First-principles data

We ran DFT (r2SCAN) on Be on Ga's site at the Ga core of the 90° Shockley partial in GaAs in F-43m, No. 216 (Burgers vector 1/6⟨112⟩, line along ⟨110⟩, glide plane (111), core structure: glide set, with the double-period reconstruction, one defect per 16.0 Å of line) (remark: this method missed its lab check in Si; includes the potential of a charged line, which depends on the cell) and found that its binding energy to the dislocation (positive = attractive) at a Fermi level 0.21 eV above the VBM is 0.64 eV and its binding energy to the dislocation (positive = attractive) at a Fermi level 0.82 eV above the VBM is -0.23 eV.
When Sn on Mo's site at the 1/2⟨111⟩ edge dislocation in Mo in Im-3m (Burgers vector 1/2⟨111⟩, line along ⟨112⟩, glide plane (110), one defect per 7.7 Å of line) is calculated with r²SCAN on PBEsol geometries (remark: this method missed its lab check in other metals), the defect–dislocation interaction energy, with attraction counted as positive is 1.12 eV.
When As on Si's site at the Si core of the basal 30° Shockley partial in SiC in P63mc, No. 186 (4H polytype, Burgers vector 1/3⟨1-100⟩, line along ⟨11-20⟩, glide plane (0001), core structure: glide set, with its core atoms paired along the line, one defect per 12.3 Å of line) is calculated with DFT (r2SCAN) (remark: this method missed its lab check in Si), the binding energy to the dislocation (positive = attractive) at a Fermi level 0.44 eV above the VBM is 0.81 eV and the binding energy to the dislocation (positive = attractive) at a Fermi level 2.44 eV above the VBM is 0.81 eV.
We ran DFT (r2SCAN) on Rh on Si's site at the Frank partial of interstitial type in Si in Fd-3m, No. 227 (Burgers vector 1/3⟨111⟩, line along ⟨110⟩, fault plane (111), core structure: 5/7 ring, with every atom fourfold, one defect per 15.4 Å of line) (remark: this method missed its lab check) and found that its binding energy to the dislocation (positive = attractive) at a Fermi level 0.16 eV above the VBM is 1.07 eV and its binding energy to the dislocation (positive = attractive) at a Fermi level 0.42 eV above the VBM is 1.28 eV.